Computed values

monoclinic InCdICl2 (P21/m) was studied in r²SCAN+rVV10, where its distance to the next valence band equals 0.02 eV. Within r2SCAN, KSc(SeO3)2 (P63mc) is found to have a distance to the next valence band of 0.12 eV. Within r2SCAN, tetragonal CdCa2N2 (I4/mmm) is found to have a distance to the next valence band of 0.00 eV. Within r2SCAN, Li4TiSe4 (I-42m) is found to have a distance to the next valence band of 0.00 eV. Sm(NO3)3·6H2O (P-1) was studied in r²SCAN+rVV10, where its distance to the next valence band equals 0.00 eV. tetragonal Bi2LaO4I (P4/mmm) was studied in r2SCAN, where its distance to the next valence band equals 0.16 eV. TlYGeBr6 (P312) was studied in r²SCAN+rVV10, where its distance to the next valence band equals 1.01 eV. Within r2SCAN, Sc2CHF (P3m1) is found to have a distance to the next valence band of 0.05 eV. Within r²SCAN+rVV10, hexagonal CdRbSb (P63/mmc) is found to have a distance to the next valence band of 0.00 eV. Within r2SCAN, Mg2(SeO3)F2 (Pnma) is found to have a distance to the next valence band of 0.00 eV. C12H16N2O4 (P21/c) was studied in r²SCAN+rVV10, where its distance to the next valence band equals 0.00 eV. ghiaraite (CaCl2·4H2O) was studied in r²SCAN+rVV10, where its distance to the next valence band equals 0.01 eV. Within r²SCAN+rVV10, monoclinic In2TlCs3Br6 (C2/m) is found to have a distance to the next valence band of 0.09 eV. Within r²SCAN+rVV10, C8H8Cl4N4Zn (Cmcm) is found to have a distance to the next valence band of 0.00 eV. rhombohedral PbNa2GeBr6 (R3) was studied in r²SCAN+rVV10, where its distance to the next valence band equals 1.11 eV. monoclinic C16H10F2N2 (P21/c) was studied in r²SCAN+rVV10, where its distance to the next valence band equals 0.00 eV.